Simulation summary

DFT-LDA gives Al5BiAs2Se3 (space group Pmm2) a formation energy per atom of -0.52 eV atom⁻¹.